{"formula": "Ga3BAs4", "sg": "P-4m2", "case": "using the Ga3BP4 cell parameters", "xc": "r2SCAN+D3(BJ)", "computed Eg (direct) [eV]": 0.543}
{"formula": "NbRuAs", "sg": "F-43m", "xc": "HSE06", "computed Eg (direct) [eV]": 2.522}
{"formula": "CdGaAsSe", "sg": "R3m", "xc": "LDA", "computed Eg (direct) [eV]": 0.223}
{"formula": "Hf2NbIrO8", "sg": "Cmm2", "xc": "HSE06", "computed Eg (direct) [eV]": 2.151}